DFT results

DFT-r2SCAN predicts that V3Ru4Ge [R-3m] has a reflectivity (450 nm) of 59 %, a reflectivity (550 nm) of 62 %, a reflectivity (633 nm) of 63 % and a reflectivity (650 nm) of 64 %.